Compound, Space group, Functional, Remark, Formation energy [eV per atom]
orthorhombic Sc2NiBi, Amm2, AM05, -, -0.45
tetragonal Zr2PdGa, P4/mmm, rev-vdW-DF2, -, -0.61
triclinic Gd5ScTeO12, P1, MACE-MPA-0 (machine-learned potential), -, -3.20
rhombohedral In6GaP3As4, R3m, SCAN+rVV10, -, -0.30
MgPtNiZn, I-4m2, r²SCAN, -, -0.50
tetragonal RhCu2Zn3, P4/mmm, GGA-PBEsol, -, -0.21
hexagonal TiZrWN3, P-6, r2SCAN+SOC, -, -1.23
trigonal HfZrSnC, P-3m1, PET-OMat-S (machine-learned potential), -, -0.83
tetragonal AuLi4, I4/mmm, GGA-PBEsol, -, -0.25
orthorhombic Hf2ZrTaSi2, Fmm2, optB86b-vdW, -, -0.70
hexagonal Mg3Ru, P6_3/mmc, WC, -, 0.05
orthorhombic TiMnIrNi, Pmmm, GGA-PBEsol, not the ground state; doubtful: it relaxed to a cell whose proportions differ from the given one's by over 8%, -0.44
HfNiSi2, Pmn21, TM, -, -0.71
trigonal InAl5As4Sb2, P3m1, GGA-PBEsol, -, -0.25
antifluorite Be2Si, -, vdW-DF2, -, 0.29
Nb4CN3, Amm2, vdW-DF3-opt1, -, -1.16